(100) Ta2VSi2 surface (#127), slab thickness = 12.9 Å
functional: N12
surface energy: 3.1 J m-2

(110) Cs2ThH2S4 surface (#2), slab thickness = 9.8 Å
functional: HSE
surface energy: 0.3 J m-2

(110) Ta2WMo3N4 surface (#99), slab thickness = 8.5 Å
functional: MACE-MPA-0 (machine-learned potential)
surface energy: 1.9 J m-2

(101) tetragonal U3Si surface, slab thickness = 4.8 Å
functional: PBEsol+SOC
remark: doubtful: it includes the strain energy of another functional's geometry
surface energy: 1.9 J m-2

(110) VPd2Zn surface (#123), slab thickness = 7.7 Å
functional: r²SCAN
surface energy: 1.8 J m-2

Hf3PtAl3Ge2 (P-62m), (10-10) surface, 11.7 Å film
functional: r²SCAN
surface energy: 1.3 J m-2

(100) Sn2HgBi2 surface (#2), slab thickness = 17.6 Å
functional: SCAN+rVV10
remark: doubtful: it includes the strain energy of another functional's geometry
surface energy: 0.6 J m-2

(110) RhCu4Al5 surface (#83), slab thickness = 13.9 Å
functional: HSE
remark: doubtful: it includes the strain energy of another functional's geometry
surface energy: 1.6 J m-2

Au2Ag2SnBi (I4mm), (100) surface, 8.3 Å film
functional: r²SCAN+SOC
remark: doubtful: it includes the strain energy of another functional's geometry
surface energy: 0.7 J m-2

Cd5Se2Te3 (Imm2), (100) surface, 6.7 Å film
functional: PBEsol+D3(BJ)
remark: doubtful: it includes the strain energy of another functional's geometry
surface energy: 0.5 J m-2

PbN3Br (Pnma), (010) surface, 8.4 Å film
functional: HISS
remark: doubtful: it includes the strain energy of another functional's geometry
surface energy: 0.1 J m-2

(100) WRuNi2 surface (#119), slab thickness = 3.7 Å
functional: GAM
remark: doubtful: it includes the strain energy of another functional's geometry
surface energy: 3.0 J m-2

(0001) Co2Si3 surface (#164), slab thickness = 18.5 Å
functional: SevenNet-l3i5 (machine-learned potential)
surface energy: 1.1 J m-2

(110) MgPtCuIn surface (#216), slab thickness = 11.2 Å
functional: SevenNet-0 (machine-learned potential)
surface energy: 0.7 J m-2

(110) ZrTa3Ga2 surface (#42), slab thickness = 6.7 Å
functional: PET-OMAD-S (machine-learned potential)
surface energy: 2.2 J m-2

(11-20) La6RhCo2 surface (#162), slab thickness = 10.4 Å
functional: r²SCAN
surface energy: 0.8 J m-2

B4PAsSb2 (R3m), (11-20) surface, 7.0 Å film
functional: r²SCAN+SOC
remark: doubtful: it includes the strain energy of another functional's geometry
surface energy: 1.2 J m-2

RuRh4Pt4 (I4/mmm), (100) surface, 12.2 Å film
functional: r²SCAN
surface energy: 2.4 J m-2

Nb3MoRu2 (Cmmm), (100) surface, 8.9 Å film
functional: r²SCAN
surface energy: 2.6 J m-2

(110) chalcopyrite CuBSe2 surface, slab thickness = 5.6 Å
functional: HISS
remark: doubtful: it includes the strain energy of another functional's geometry
surface energy: 0.3 J m-2

(010) Pb3CdSSe3 surface (#8), slab thickness = 4.2 Å
functional: SevenNet-0 (machine-learned potential)
surface energy: 0.1 J m-2

(10-10) Cu5Si surface (#189), slab thickness = 7.6 Å
functional: PET-OMAD-S (machine-learned potential)
surface energy: 1.7 J m-2

(100) Fe8Co2Si surface (#12), slab thickness = 6.9 Å
functional: GGA-PBEsol
surface energy: 3.2 J m-2

(110) Rb2TeO2F4 surface (#12), slab thickness = 20.7 Å
functional: vdW-DF3-opt1
remark: doubtful: it includes the strain energy of another functional's geometry
surface energy: 0.3 J m-2

(010) Al3BP3As surface (#25), slab thickness = 9.3 Å
functional: PET-OMAD-S (machine-learned potential)
surface energy: 0.9 J m-2

(11-20) B4P2AsSb surface (#160), slab thickness = 6.7 Å
functional: PET-OMat-S (machine-learned potential)
surface energy: 1.3 J m-2

(001) HfCoGe surface (#62), slab thickness = 10.7 Å
functional: vdW-DF-C09
remark: doubtful: it includes the strain energy of another functional's geometry
surface energy: 3.0 J m-2

(110) YScN2 surface (#141), slab thickness = 13.3 Å
functional: HSE
surface energy: 2.3 J m-2

CaV2O6 (C2/c), (001) surface, 5.6 Å film
functional: GGA-PBEsol
surface energy: 0.4 J m-2

(001) In2BiTe surface (#63), slab thickness = 12.4 Å
functional: HSE
remark: doubtful: it includes the strain energy of another functional's geometry
surface energy: 0.1 J m-2

(100) TiPd2Au4 surface (#12), slab thickness = 13.5 Å
functional: mBEEF
remark: doubtful: it includes the strain energy of another functional's geometry
surface energy: 1.3 J m-2

(001) PdAu2Al6 surface (#71), slab thickness = 6.3 Å
functional: MS0
remark: doubtful: it includes the strain energy of another functional's geometry
surface energy: 1.3 J m-2